Calculated properties

crystal, theory, remark, adsorption energy from the free atom (negative if bound) [eV]
isolated Ru adatom on the bare MgO(100) surface, DFT (PBEsol), the same calculation in r2SCAN+rVV10 missed its lab check on metal adatoms, -1.678
individual Ti atom on the (111) surface of Ag, DFT (PBEsol), the same calculation in r2SCAN+rVV10 missed its lab check on metal adatoms, -3.087